We ran r²SCAN on beta-NaFeO2-type magnesium silicon nitride ([100] axis strained uniaxially by +2.4%) and found that its E_strained − E_unstrained is 4.951 meV per atom and its axial stress under uniaxial loading (tensile positive) is 6.308 GPa.
When hexagonal GeSb4Te7 (P-3m1) (+2.4% uniaxial strain along [1-100]) is calculated with r2SCAN+rVV10, the E_strained − E_unstrained is 3.455 meV per atom and the axial stress under uniaxial loading (tensile positive) is 1.467 GPa.